Simulation summary

r2SCAN+rVV10 predicts that the (10-10) surface of VCu2 in P6/mmm (7.2 Å film) has a WF of 5.12 eV.